formula  space group  theory  shortest distance from Cr to its first shell of neighbours [Å]  longest distance from Cr to its first shell of neighbours [Å]
monoclinic Cr4CP3  C2  r2SCAN  1.862  2.708